DFT results

According to r²SCAN, Y2Pt3AuGa4 (P-4m2) has an electrons per atom (filled shells, Ga 4s) of 1.2, a band centre from the Fermi level (filled shells, Ga 4s) of -7.09 eV, an electrons per atom (filled shells, Ga 4p) of 2.3 and a band centre from the Fermi level (filled shells, Ga 4p) of -3.50 eV.

At the r²SCAN level, PdAuIn2 (P-3m1) shows an electrons per atom (filled shells, Pd 4d) of 9.3, a band centre from the Fermi level (filled shells, Pd 4d) of -3.31 eV, an electrons per atom (filled shells, Au 5d) of 9.6, a band centre from the Fermi level (filled shells, Au 5d) of -5.06 eV, an electrons per atom (filled shells, In 5s) of 1.3 and a band centre from the Fermi level (filled shells, In 5s) of -5.36 eV.

At the r²SCAN level, rhombohedral LaPt$_{4}$Ga$_{2}$Al (R$\bar{3}$m) shows an electrons per atom (filled shells, La 5d) of 2.0, a band centre from the Fermi level (filled shells, La 5d) of -2.47 eV, an electrons per atom (filled shells, La 4f) of 0.2, a band centre from the Fermi level (filled shells, La 4f) of -1.93 eV, an electrons per atom (filled shells, Pt 5d) of 9.0 and a band centre from the Fermi level (filled shells, Pt 5d) of -3.82 eV.

At the r²SCAN level, orthorhombic La$_{2}$Co$_{5}$Zn$_{5}$ (Pmmm) shows an electrons per atom (filled shells, Zn 3d) of 9.9 and a band centre from the Fermi level (filled shells, Zn 3d) of -7.54 eV.